| Crystal | Symmetry | experiment | Method | Result |
|---|---|---|---|---|
| TcO(SeO4)·H2O | C2 | - | r²SCAN | density 3.71 g/cm³; energy above competing phases 106 meV/atom; cohesive energy 4.06 eV/atom |
| Sm2MgSi2 | P4/mbm, No. 127 | - | PBE | density 5.52 g/cm³; energy above competing phases -61 meV/atom; states at Fermi level 0.40 per eV per atom |
| Ti3Cu4Si4 | Immm, No. 71 | - | r²SCAN | density 5.69 g/cm³; energy above competing phases 21 meV/atom; cohesive energy 4.85 eV/atom; states at Fermi level 0.42 per eV per atom |
| BaCu2GeS4 | I-42m, No. 121 | BaCu2GeS4 (trigonal): density 4.473 g/cm³ (calculated from X-ray cell) | r²SCAN | density 4.50 g/cm³; energy above competing phases 63 meV/atom; cohesive energy 4.08 eV/atom |
| As2SeS2 | C2, No. 5 | - | r2SCAN+rVV10 | density 3.92 g/cm³; energy above competing phases 11 meV/atom; cohesive energy 3.15 eV/atom |
| Cs2CrTe2 | Ibam | - | PBE | density 4.24 g/cm³; energy above competing phases 62 meV/atom; cohesive energy 2.73 eV/atom; states at Fermi level 0.68 per eV per atom |
| LiFeZnP2 | Pccm, No. 49 | - | r²SCAN | density 3.57 g/cm³; cohesive energy 3.25 eV/atom |
| manganese dioxide (MnO2) | P2/m, No. 10 | MnO2 (phase not stated): cohesive energy 4.5 eV per atom; MnO2 (pyrolusite (beta, rutile type), P42/mnm): density 5 g/cm³ (approximate value) | PBE | density 5.11 g/cm³; energy above competing phases 46 meV/atom; cohesive energy 5.02 eV/atom |
| RbCoO2 | I-42d, No. 122 | RbCoO2 (orthorhombic, Pbca): density 4.46 g/cm³ (powder, directly measured, not X-ray density) | r2SCAN+rVV10 | density 4.71 g/cm³; energy above competing phases 12 meV/atom; cohesive energy 4.35 eV/atom |
| Sr2SiS4 | P2_1/m, No. 11 | density 3.18 g/cm³ (monoclinic, direct density measurement) | r2SCAN+rVV10 | density 3.26 g/cm³; cohesive energy 4.84 eV/atom |
| TlAlSe2 | I4/mcm, No. 140 | - | r2SCAN+rVV10 | density 6.25 g/cm³; energy above competing phases -71 meV/atom; cohesive energy 3.75 eV/atom |
| stannous tungstate (SnWO4) | C2, No. 5 | - | r²SCAN | density 6.46 g/cm³ |
| Cs2MnO3 | Cmcm, No. 63 | - | r2SCAN+U | density 5.32 g/cm³; energy above competing phases 66 meV/atom |
| KPdAlBr6 | P2_1/m, No. 11 | - | r2SCAN+rVV10 | density 3.54 g/cm³; energy above competing phases 58 meV/atom; cohesive energy 3.12 eV/atom |
| 3R-NbS2 | R3m | density 4.4 g/cm³ (rhombohedral, 298 K) | r2SCAN+rVV10 | density 4.40 g/cm³; energy above competing phases -3 meV/atom |
| HgFePt2O6 | Cmmm, No. 65 | - | r2SCAN+U | density 10.28 g/cm³; energy above competing phases 206 meV/atom |